First-principles data

transition-state theory on r2SCAN+rVV10 predicts that the reaction [C4H10O3P]H* + HfCl4 → [C4H10O3P]HfCl3* + HCl at a full inhibitor layer of butylphosphonic acid (bound by BuPO3H2 → PC4H10O3* + ½ H2; 5.4 per nm²) on clean W(110) surface (cell footprint 1.48 nm², gas pressure set to 10 Pa) (remark: not checked against measurements; from a constrained structure, not a true saddle; the final products' energy is unknown; with estimated vibrations) has a log10 of the net rate per site in s⁻¹ at 150 °C, ignoring competing reactions of -33.0, a log10 of the net rate per site in s⁻¹ at 250 °C, ignoring competing reactions of -26.9 and a log10 of the net rate per site in s⁻¹ at 350 °C, ignoring competing reactions of -22.7.

transition-state theory on rev-vdW-DF2//r2SCAN+rVV10 gives the reaction Ru(tmm)(CO)3 → Ru(tmm)(CO)2* + CO (Ru(tmm)(CO)3 = tricarbonyl(trimethylenemethane)ruthenium) at a full inhibitor layer of bis(dimethylamino)dimethylsilane (bound by SiMe2(NMe2)2 + H* → SiC4H12N* + C2H7N; 1.8 per nm²) on a-Al2O3 with a surface OH coverage of 7.2 per nm² (cell footprint 1.11 nm², gas pressure set to 10 Pa) (remark: not checked against measurements; from a constrained structure, not a true saddle; one patch of a glass that a learned potential made; the slab has a lower form; with estimated vibrations) a log10 of the first-order rate constant for reaction of the adsorbed species, in s⁻¹, at 250 °C of -11.5.

RPBE//rev-vdW-DF2 gives the reaction Al(acac)Cl2* → Al(acac)Cl* + Cl* on Al/Ir-terminated IrAl(110) (acac: acetylacetonate) an energy of the activated complex relative to the reactant in the gas phase of 0.90 eV.

r2SCAN+rVV10 predicts that one H2 molecule in amorphous InGaZnO4 (remark: not checked against measurements; a learned potential made the glass; for the intact gas, which may also react with the glass; in some cells a lower path may be missing, or the gas reacts beyond the saddle) has an energy barrier for permeation from the gas phase to the highest saddle point on the most favourable path through the glass, median across 5 simulation cells of 1.73 eV and a ZPE-corrected permeation barrier (highest point on the lowest-barrier path through the glass, relative to the free gas, median of 5 cells) of 1.91 eV.

r2SCAN + Landauer transport gives S at the 52.2° Σ75 (3 -4 0)/(2 -11 10) asymmetric GB in bcc Mo (lowest arrangement found, 2.69 solute atoms per nm²) (remark: this method missed its lab check on pure metals' clean boundaries) a solute contribution to the specific grain boundary resistance of 0.145 fΩ m², an ASR (area-specific resistance) of 1.09 fΩ m², a mean electron reflection probability for incidence from the (3 -4 0) grain of 56.5 %, a mean electron reflection probability for incidence from the (2 -11 10) grain of 55.9 % and an area-normalised Landauer conductance, G/A of 0.5157 ×10¹⁵ S/m².

a collision-limit estimate on PBE0-D3(BJ) gives the gas-phase reaction BCl3(SMe2) → BCl3 + Me2S (remark: not checked against measurements) a log10 of an upper bound on the high-pressure rate constant in s⁻¹ at 200 °C of 10.2, a log10 of an upper bound on the high-pressure rate constant in s⁻¹ at 300 °C of 11.5 and a log10 of an upper bound on the high-pressure rate constant in s⁻¹ at 400 °C of 12.5.

DFT-PBEsol gives amorphous solid Al3Zr (structure obtained by quenching the liquid) (remark: a learned potential made the glass) a mass density ρ of 4.01 g/cm^3 and a volume change from the I4/mmm crystal with as many atoms (uncertain by 0.5 points or more) of 4.4 %.

harmonic transition-state theory on r2SCAN+rVV10//rev-vdW-DF2 gives NH3* + O* → NH2* + OH* on Ru(0001) (5.9 O/nm² precoverage) (cell cross-section 1.02 nm^2) (remark: the same calculation in rev-vdW-DF2 missed its lab check on clean surfaces' barriers) a lg(kf/s⁻¹) at 200 °C, site-normalised, unit coverages of 0.2, a lg(kf/s⁻¹) at 300 °C, site-normalised, unit coverages of 2.5, a lg(kf/s⁻¹) at 400 °C, site-normalised, unit coverages of 4.1 and a log10 of the reverse rate constant in s⁻¹ at 300 °C, per site at unit coverages of 10.5.

RPBE//r2SCAN+rVV10 predicts that the etch step (*N)SiF3 + H2O(g) → *NH + SiF3(OH)(g) (H2O breaking the last Si-N back bond; once the site has reacted with 2 HF; the site also has a dative bond) on β-Si3N4(0001) terminated with 6.0 NH2/nm² and 6.0 NH/nm² (1.50 nm^2 surface supercell) (remark: r2SCAN+rVV10 missed its lab check on barriers; the reference surface relaxed to a lower form) has an E(TS) − E(adsorbed state) of 1.08 eV, a TS energy relative to separated reactants of 1.02 eV and an activation energy of the reverse reaction, measured from the adsorbed products of 1.79 eV.

DFT-HSE06 gives N_O in cubic strontium titanium trioxide (space group Pm-3m) a nearest-neighbour distance dNN of N (neighbour: O), charge +3 of 1.25 Å, an off-centre displacement of the N atom at charge +3 of 0.33 Å, a nearest-neighbour distance dNN of N (neighbour: O), charge +2 of 1.34 Å, an off-centre displacement of the N atom at charge +2 of 0.11 Å, a nearest-neighbour distance dNN of N (neighbour: Ti), charge -1 of 1.85 Å and an off-centre displacement of the N atom at charge -1 of 0.01 Å.

r2SCAN + Landauer transport gives Al substituting for Cu at the asymmetric 37° grain boundary (-4 -3 5)/(-1 0 1) in θ-CuAl2 (areal antisite concentration of 6.94 nm⁻², lowest-energy geometry obtained) (remark: this method missed its lab check on pure metals' clean boundaries; a lower structure may exist) an ASR (area-specific resistance) of 0.638 fΩ m², a mean electron reflection probability for incidence from the (-4 -3 5) grain of 38.3 %, a mean electron reflection probability for incidence from the (-1 0 1) grain of 38.6 % and an area-normalised Landauer conductance, G/A of 0.6024 ×10¹⁵ S/m².

DFT-HSE06 gives N on O's site in amorphous In-Zn oxide (In:Zn = 1:2) (at an O site originally bonded to In at 2.11 Å, In at 2.13 Å, In at 2.26 Å, In at 2.32 Å, Fermi level at the conduction band minimum, against ½N2 and ½O2) (remark: a learned potential made the glass; not checked against measurements, and a related check on crystals missed; one site in one model) a ΔEf (charge -1) of 3.77 eV.

r2SCAN+rVV10 predicts that ZrCl4 adsorbed on bare MgO(100) (coverage 0.71 per nm², intact) (remark: a bond of the surface opens) has a shortest Cl_ads–Mg_surf bond distance of 2.73 Å, a shortest Zr_ads–O_surf bond distance of 1.92 Å and a maximum adsorption-induced Zr–Cl bond length change of 0.123 Å.

HSE06-D3(BJ)//r2SCAN+rVV10 gives the reaction O-H* + Ta(NtBu)(NMe2)3 → O-Ta(NHtBu)(NMe2)3* (Ta(NtBu)(NMe2)3 = (tert-butylimido)tris(dimethylamido)tantalum) on a-SiO2 with a surface OH coverage of 4.1 per nm² (simulation cell cross-section 1.45 nm²) (remark: not checked against measurements; one patch of a glass that a learned potential made; the reference surface relaxed to a lower form; the slab has a lower form) a reaction energy from the separated reactants to the adsorbed products of -2.48 eV.

transition-state theory on r2SCAN+rVV10 predicts that the reaction HfCl4 → HfCl3* + Cl* at a full inhibitor layer of butylphosphonic acid (bound by BuPO3H2 + OH* → PC4H10O3* + H2O; 3.3 per nm²), less one molecule per cell, on a-HfO2 with a surface OH coverage of 6.7 per nm² (cell footprint 1.19 nm², gas pressure set to 10 Pa) (remark: not checked against measurements; an unconfirmed saddle; one patch of a glass that a learned potential made; the product can fall back, so it assumes a further step that takes 1 s; with estimated vibrations) has a log10 of the net rate per site in s⁻¹ at 150 °C, ignoring competing reactions of -0.4, a log10 of the net rate per site in s⁻¹ at 250 °C, ignoring competing reactions of -0.1 and a log10 of the net rate per site in s⁻¹ at 350 °C, ignoring competing reactions of -0.1.

RPBE predicts that CF adsorbed on Ir(111), with a quarter layer of O in fcc hollows (2×2) (coverage 0.98 per nm², reacted: split into CO (with O from the surface, on Ir) and F (on Ir), 1 C-F bond opened) (remark: not checked against measurements; other products may be lower) has an adsorption energy of the reacted state relative to the gas-phase molecule (negative if exothermic) of -5.77 eV.